With DFT-r2SCAN, we obtain for Th4Co5AlSi14 in I4 a bulk modulus K of 131 GPa.
Calculations on Ca12Al14O33 (dodecacalcium hepta-aluminate) in P1 with DFT-r2SCAN yield a bulk modulus K of 101 GPa.
Calculations on Cd2Cr3IrS8 in P4_332 with DFT-r2SCAN yield a bulk modulus K of 95 GPa.
Calculations on CoPSe in Pbca with r2SCAN+rVV10 yield a bulk modulus K of 146 GPa.
Calculations on MgFeTa4O12 in Cmmm with DFT-r2SCAN yield a bulk modulus K of 201 GPa.
With DFT-r2SCAN, we obtain for Li2GdSiO3N in Cm a bulk modulus K of 132 GPa.
In the lab, TiO2 (I41/amd) shows a bulk modulus of 190 GPa (anatase, 298 K, isothermal). Calculations on anatase titanium(IV) oxide with DFT-r2SCAN yield a bulk modulus K of 199 GPa.
Calculations on Al2GeO5 in C2/c with DFT-r2SCAN yield a bulk modulus K of 236 GPa.
With DFT-r2SCAN, we obtain for Na2CaAl2SiO4(PO4)2 in Cc a bulk modulus K of 128 GPa.
With DFT-r2SCAN, we obtain for BaHfSi3O9 in P-6c2 a bulk modulus K of 112 GPa.
With DFT-r2SCAN, we obtain for BaSn(PO4)2 in C2/m a bulk modulus K of 68 GPa.
With DFT-r2SCAN, we obtain for K3NaSn2O6 in C2/m a bulk modulus K of 90 GPa.
With DFT-r2SCAN, we obtain for AgNiVO4 in P4_122 a bulk modulus K of 150 GPa.
Calculations on ZnIn2GeN4 in I-42m with r2SCAN+rVV10 yield a bulk modulus K of 162 GPa.
Calculations on CaTi2O5 in Pmmn with DFT-r2SCAN yield a bulk modulus K of 73 GPa.
With r2SCAN+rVV10, we obtain for AsPSe3 in P2_1/c a bulk modulus K of 19 GPa.
Calculations on In3Te4 in R-3m with r2SCAN+rVV10 yield a bulk modulus K of 34 GPa.
When CuAlS2 (chalcopyrite, I-42d) is measured, the bulk modulus is 94 GPa. Calculations on CuAlS2 in P3m1 with r2SCAN+rVV10 yield a bulk modulus K of 102 GPa.
With DFT-r2SCAN, we obtain for Ru3Zn in P2_1/m a bulk modulus K of 244 GPa.
With DFT-r2SCAN, we obtain for Zr6CuSi8S4 in Cmcm a bulk modulus K of 136 GPa.
With r2SCAN+rVV10, we obtain for Cs2RbBi2Ta3O12 in Cm a bulk modulus K of 93 GPa.
Calculations on D019 Fe3Sn with DFT-r2SCAN yield a bulk modulus K of 117 GPa.
With DFT-r2SCAN, we obtain for La2WO6 in P2_12_12_1 a bulk modulus K of 119 GPa.
With DFT-r2SCAN, we obtain for SrCdO2 in R-3m a bulk modulus K of 116 GPa.